{"formula": "aqueous conversion of [Ce(NO3)(H2O)7]²⁺ (capped square antiprismatic, doublet, ligand bound by 2 O) to [Ce(NO3)(H2O)6]²⁺ (dodecahedral, doublet, ligand bound by 2 O)", "case": "balanced by liquid water; ligand, in any protonation state: nitrate", "xc": "r²SCAN-D4/SMD//B3LYP-D4 with no outer waters", "remark": "not checked against measurements; Ce's f orbital was held fixed, which can move it by several kJ/mol", "standard Gibbs energy change at 25 °C [kJ/mol]": 6.1}
{"formula": "aqueous conversion of [Pb(HSO4)(H2O)5]⁺ (roughly octahedral, singlet, ligand bound by 1 sulfuryl O, protonated at sulfuryl O) to [Pb(HSO4)(H2O)4]⁺ (square pyramidal, singlet, ligand bound by 1 sulfuryl O, protonated at sulfuryl O)", "case": "balanced by liquid water; ligand, in any protonation state: sulfate", "xc": "LC-ωPBE-D3(BJ)/SMD//B3LYP-D4 with no outer waters", "remark": "not checked against measurements", "standard Gibbs energy change at 25 °C [kJ/mol]": -15.2}
{"formula": "aqueous conversion of [Zn(C6H6NO6)(H2O)2]⁻ (octahedral, singlet, ligand bound by 1 amine N and 3 carboxyl O) to [Zn(C6H6NO6)(H2O)3]⁻ (octahedral, singlet, ligand bound by 1 amine N and 2 carboxyl O)", "case": "balanced by liquid water; ligand, in any protonation state: nitrilotriacetate", "xc": "ωB97M-V/SMD//B3LYP-D4 with 12 explicit outer waters and a learned potential's vibrations", "remark": "not checked against measurements; unsure by about 10 kJ/mol", "standard Gibbs energy change at 25 °C [kJ/mol]": 2.0}
{"formula": "aqueous conversion of [Ti(C3H2O4)(H2O)4]⁺ (octahedral, doublet, ligand bound by 2 carboxyl O) to [Ti(C3H3O4)(OH)(H2O)3]⁺ (octahedral, doublet, ligand bound by 2 carboxyl O, protonated at carboxyl O)", "case": "balanced by liquid water; ligand, in any protonation state: malonate", "xc": "r²SCAN-D4/SMD//B3LYP-D4 with no outer waters", "remark": "not checked against measurements", "standard Gibbs energy change at 25 °C [kJ/mol]": 11.5}